Computed values

V₂N (space group P3̄1m, trigonal), Al solute, Δμ_i ≤ 0 and vacancy E_f ≥ 0 as the only bounds on the rich limits, no limits from other compounds by optB86b-vdW on r2SCAN geometries (remark: the same calculation in r2SCAN missed its lab check) => equilibrium E_a for V-vacancy-assisted diffusion from the ground-state site, V-rich 5.32 eV, activation energy for V-vacancy-mediated diffusion at equilibrium under N-rich conditions, referenced to the most stable site 3.68 eV
VN (space group P6̄m2, hexagonal), W solute, Δμ_i ≤ 0 and vacancy E_f ≥ 0 as the only bounds on the rich limits, no limits from other compounds by optB86b-vdW on r2SCAN geometries (remark: the same calculation in r2SCAN missed its lab check) => equilibrium E_a for V-vacancy-assisted diffusion from the ground-state site, V-rich 7.77 eV, activation energy for V-vacancy-mediated diffusion at equilibrium under N-rich conditions, referenced to the most stable site 5.04 eV